DFT results

Sr2ZrTaO6 [C2/m], (001) surface, ending in half a plane of Ta over 2 O / r2SCAN / surface energy σ 1.4 J/m²
cubic BAs [F-43m], Be on B's site next to a vacancy of As / r2SCAN (remark: Be_B–v_As can rearrange into a lower defect; v_As(+1) can rearrange into a lower defect) / pairing energy (Be(B)^- + V(As)^+ -> (Be(B)-V(As))^0, positive if bound) 1.35 eV